| Crystal | Symmetry | Functional | PBEsol (∂P/∂T)_V at 300 K [MPa/K] |
|---|---|---|---|
| SnGe<sub>4</sub>Te<sub>5</sub> | R3m | DFT (PBEsol) | 1.43 |
| ScZr<sub>3</sub>As<sub>4</sub> | P4/mmm | DFT (PBEsol) | 3.41 |